Simulation summary

RPBE ΔSCF on r2SCAN+rVV10 geometries run on Al(111) (clean surface), Cl atom (bonded to Ta; Cl-Ta 2.43 Å) of intact adsorbed TaCl5, coverage 0.91 per nm² (remark: its lab check passed, but had no case like this) finished: core-level Cl 2p3/2 binding energy (from the Fermi level, calibrated to one measured line) = 198.22 eV
PBEsol run on Co (P63/mmc), free-standing 1.19 nm thick (0001) film, 6 atomic layers, with 9.6 O atoms/nm² adsorbed in an ordered layer on the top face, 300 K, current along [1-100] (remark: not checked against measurements) finished: ballistic conductance per width (Fermi level shifted by -0.2 eV) = 14.0 G₀/nm, ballistic conductance per width (Fermi level shifted by -0.1 eV) = 14.6 G₀/nm, ballistic conductance per width (Fermi level shifted by +0.1 eV) = 15.9 G₀/nm, ballistic conductance per width (Fermi level shifted by +0.2 eV) = 16.1 G₀/nm
HSE06 on r2SCAN geometries run on amorphous In-Ga-Zn oxide (In:Ga:Zn = 3:1:1), O atom (bonded to 3 In and 1 Ga; 3.15 Å from the defect) at interstitial H (charge -1; as H on metal; nearest metals In at 1.7 Å, Ga at 2.4 Å, Ga at 2.9 Å, In at 2.9 Å and In at 3.2 Å) (remark: such values missed their lab check; a learned potential made the glass; usually not the lowest form at this charge; the sign means little, as η is near 1) finished: quadrupole coupling C_Q of ¹⁷O = -1.84 MHz
LDA run on monoclinic (P21/c) ZrO2 with Si on 3.12% of the cation sites and Sn on 3.12% of the cation sites, stress-free, one quasi-random Zr30SiSnO64 cell (remark: not checked against measurements) finished: energy relative to the polar Pca21 phase = -30.8 meV per formula unit
HSE06 (relaxed in HSE06) run on Cl on O's site in amorphous In-Ga-Zn oxide (In:Ga:Zn = 1:4:1), at an O site originally bonded to Zn at 1.96 Å, Zn at 1.98 Å, Ga at 2.02 Å, In at 2.17 Å (remark: a learned potential made the glass; not checked against measurements; one site in one model) finished: Fermi level, counted upwards from the conduction band minimum, at which the ion takes two electrons and parts into a neutral O vacancy and a distant ion (charge +1) = 0.35 eV
harmonic transition-state theory on optB88-vdW//rev-vdW-DF2 run on the reaction MoH2(EtCp)2* → MoH2(cyclo[C(CHCH3)CHCHCHCH])(EtCp)* + H* on Mo(110) precovered with 9.1 NH per nm², 1.75 nm² cell (remark: the same calculation in rev-vdW-DF2 missed its lab check on clean surfaces' barriers; the layer rearranges into a higher form than its reference, and a lower one may exist; an adsorbate's ring lies on the surface, and has nearly left its metal; the layer has a lower arrangement that the search missed; may be too fast, as any rise to the separated fragments isn't counted) finished: log10 of the forward rate constant in s⁻¹ (200 °C) = 7.1, log10 of the forward rate constant in s⁻¹ (300 °C) = 8.0, log10 of the forward rate constant in s⁻¹ (400 °C) = 8.7
LAK on r2SCAN geometries run on a-InGaO (In:Ga = 3:1), Ga atom (bonded to 4 O; 3.21 Å from the defect) at interstitial H (charge -1; as a hydroxyl; nearest metals Ga at 2.7 Å, Ga at 2.7 Å, In at 2.8 Å, In at 2.8 Å and Ga at 3.2 Å) (remark: such values missed their lab check; a learned potential made the glass; metals trap two of the electrons, and in HSE06 such forms are almost never as stable as charge +1; includes a lasting rearrangement of the glass; the sign means little, as η is near 1) finished: quadrupole coupling C_Q of ⁷¹Ga = 14.1 MHz
r2SCAN on r2SCAN+rVV10 geometries run on Ta(110) (clean surface), C atom (in C3H9Si; bonded to 3 H and Si, and to Ta of the surface; one of 2 alike) of reacted SiMe3Cl (split into C3H9Si (on Ta) and Cl (on Ta)), coverage 0.81 per nm² (remark: other products may be lower) finished: Bader charge of C (ground state) = -0.72 e, Bader charge of C (with the core hole, counting its charge) = -1.41 e, adsorbate's gain of Bader electrons with the core hole (which overstates the charge transfer) = 0.59
RPBE//r2SCAN+rVV10 run on β-Si3N4(0001) with 6.0 NH2 and 6.0 NH per nm², etch step (*N)SiF3 + HCl(g) + H2O(g) → *NH + H2O(g) + SiClF3(g) (HCl breaking the last Si-N back bond, with H2O as the proton's relay; once the site has reacted with 2 HF; the site also has a dative bond), 1.50 nm² cell (remark: not checked against measurements; a proton is already shared or passed in the adsorbed state; the reference surface relaxed to a lower form) finished: co-adsorption energy of both molecules before reaction (negative if bound) = -0.65 eV
PBEsol on rescaled r2SCAN geometries run on O2Ru (P42/mnm), carbon at an interstitial site, under 1 bar each of CH4 and H2, if no compound forms (remark: not checked against measurements; run without spin, though r2SCAN would give the crystal moments) finished: log10 of the solubility in C atoms per host atom (100 °C) = -48.6, log10 of the solubility in C atoms per host atom (400 °C) = -24.7, log10 of the solubility in C atoms per host atom (800 °C) = -13.4
HISS + one-dimensional multiphonon theory with HSE06 coupling run on HfO4Zr (Pc), yttrium atom occupying a zirconium lattice site, net spin 1 μB at charge 0 and 0 μB at charge -1 (remark: the same atoms are lower as another defect; the carrier changes its orbital on the way; the host also self-traps holes; from an extrapolated curve; near or past the s-wave limit, so it only shows fast capture; such values missed their lab check badly, and real capture can be far faster) finished: direct multiphonon capture cross-section at 300 K (hole capture at charge -1) = 3.3e-13 cm²
RPBE//r2SCAN+rVV10 run on pristine InP(110) surface, etch step (*Cl)(*PCl)InCl2 → the surface without it + InCl3(g) (InCl3 leaving; once the site has reacted with 3 Cl2), 1.47 nm² cell (remark: not checked against measurements; a lower path may exist; it's only for a move to another site; the saddle may be that of another motion) finished: activation barrier = 0.76 eV, reverse barrier (from the adsorbed products) = 0.76 eV, overall barrier (largest rise from any state to a later one, desorption included) = 0.76 eV
r2SCAN+rVV10 run on GaMe3 adsorbed on bare zinc-blende ZnS(110), coverage 0.82 per nm², intact (remark: this method missed its lab check) finished: adsorption energy (negative if bound) = -1.01 eV
transition-state theory on RPBE//r2SCAN+rVV10 run on clean Si(001)-2×1 with its outermost two layers replaced by Ge, reaction SiH3CH3(g) → SiH2CH3* + H* (dissociative adsorption) at the two atoms of one dimer (bare Ge and bare Ge), 2.36 nm² cell (remark: r2SCAN+rVV10 missed its lab check on barriers; a lower path may exist) finished: log10 of the rate of crossing the barrier in s⁻¹ (from the gas at 1 Torr, per free site, 400 °C) = -4.9, log10 of the rate of crossing the barrier in s⁻¹ (from the gas at 1 Torr, per free site, 600 °C) = -3.2, log10 of the rate of crossing the barrier in s⁻¹ (from the gas at 1 Torr, per free site, 800 °C) = -2.1, log10 of the rate of crossing the barrier in s⁻¹ (from the gas at 1 Torr, per free site, 1000 °C) = -1.3
HSE06-D3(BJ)//r2SCAN+rVV10 run on α-cristobalite SiO2(101) at a hydroxyl coverage of 4.9 nm⁻² (one OH per silanol Si), reaction O-AlCl2* + N2H4 → O-AlCl(NHNH2)* + HCl (co-reactant's ligand exchange; following O-H* + AlCl3 → O-AlCl2* + HCl; the grafted Al is bonded to one O and one OH of the surface), 1.63 nm² cell (remark: r2SCAN+rVV10 missed its lab check on barriers; the products lie above the transition state; the saddle covers only part of the step) finished: activation barrier (from the adsorbed state) = 1.48 eV, transition-state energy (relative to the separated reactants) = 0.22 eV, overall barrier (largest rise from any state to a later one, desorption included) = 1.95 eV
PBEsol run on AlRu (Pm-3m), randomly placed Nb atoms on Al sites, 11.8 per 100 lattice sites, or 24% of the Al sites finished: density = 8.64 g/cm³, volume change from the perfect crystal with as many sites (uncertain by 0.5 points or more) = 4.7 %